Simulation summary

amorphous Al2O3 with 7.2 F per nm², ligand transfer F* + SiCl3(CH3) → Cl* + SiFCl2(CH3), which hands Cl to a top Al atom (originally bonded to 2 O and 2 F), 1.11 nm² cell by transition-state theory on HSE06-D3(BJ)//r2SCAN+rVV10 (remark: r2SCAN+rVV10 missed its lab check on barriers; one patch of a glass that a learned potential made; the barrier may be largely the molecule's release from another site; the surface is metastable, as it has a lower form) => log10 r (r in s⁻¹ per free site) from the gas phase at 1 Torr, 150 °C 0.1, log10 r (r in s⁻¹ per free site) from the gas phase at 1 Torr, 250 °C 0.1, log10 r (r in s⁻¹ per free site) from the gas phase at 1 Torr, 350 °C 0.1, log10 of the kinetic constant in s⁻¹ for the adsorbed molecule passing over the barrier at 150 °C 2.8, log10 of the kinetic constant in s⁻¹ for the adsorbed molecule passing over the barrier at 250 °C 4.4, log10 of the kinetic constant in s⁻¹ for the adsorbed molecule passing over the barrier at 350 °C 5.6
2×1-reconstructed Si(100) slab with both atoms of every dimer singly H-terminated, Ru atom (in C5H5Ru; bonded to 5 C, and to 3 Si of the surface) of the adsorbed product of the step Si-H* + RuCp2 → Si-Ru(C5H5)* + CpH, coverage 0.85 per nm² by r2SCAN ΔSCF on r2SCAN+rVV10 geometries (remark: not checked against measurements; the product may have lower forms; less sure for a transition metal in a compound) => initial-state part of the Ru 3d5/2 shift (relative to Ru bonded to 10 C in gaseous RuCp2) 1.42 eV